| crystal | space group | case | theory | remark | result |
|---|---|---|---|---|---|
| tetragonal ErAu4(110) surface | I4/m, no. 87 | 9.4 Å thick layer | GGA-PBEsol | - | mean distance to the nearest neighbour 2.867 Å; distance between the film's outermost nuclei 8.208 Å; shortest distance between two atoms 2.820 Å |
| VSnGe | P3212 | - | PET-OMat-S (machine-learned potential) | - | energy of formation 0.05 eV per atom |
| Sr3Al2Sn4 | C2/m | (010) surface, 6.8 Å film | v2-sregTM | - | density of states within about 0.2 eV of the Fermi level 0.406 states/eV per atom |
| hexagonal HfPtGe | P-62m, no. 189 | - | GGA-PBEsol | - | energy of formation -0.92 eV per atom |
| Ta2WMn | - | (100) film, about 9 Å thick ({110} on the underlying cubic axes), with Re for the outermost Mn | HSE12s+SOC | - | density of states within about 0.2 eV of the Fermi level 0.534 states/eV per atom |
| monoclinic In2Ga3As3Sb2 | Cm, no. 8 | neutral vacant arsenic site (Vac_As) (next to 3 Ga and 1 In), 30-atom supercell, elemental reference states | GGA-PBEsol | doubtful | defect formation energy 2.42 eV |
| rhombohedral Sc4RuZnGa2 | R-3m, no. 166 | gold substituting for ruthenium (Au_Ru), 1/4 substitution | GGA-PBEsol | - | substitution energy -0.46 eV |
| monoclinic In6GaSn2 | C2/m, no. 12 | - | GGA-PBEsol | - | density of states within about 0.4 eV of the Fermi level 0.458 states/eV per atom |
| Hf5C4N | Immm | (010) surface, 4.6 Å film | r2SCAN+SOC | - | work function 2.73 eV |
| Fe4PtNi | - | (110) thin film, ~8 Å thick, indexed on the ordered crystal's axes | WC | - | net moment 2.02 μB per atom |
| HfPd2In | - | (110) thin film, approximately 10 Å thick, with Mg on the outermost In sites | mTASK | - | work function 3.64 eV |
| Zn6S5Se | P31m | (10-10) surface, 5.7 Å film | DFT-LDA | - | ionization potential 6.20 eV |